Simulation summary

formula & case & method & remark & electron affinity (from the bulk band edge, mean of both faces) [eV] \\
\hline
unsupported 6-cation-layer HfO2 (001) slab cleaved from the antipolar Pbca phase & Miller indices referred to a 10.0 × 5.2 × 5.0 Å cell, under -1.5% biaxial strain, clean surfaces & one-shot HSE06 on r2SCAN+rVV10 orbitals and geometries & not checked against measurements; the k-mesh can miss a band edge & 2.32 \\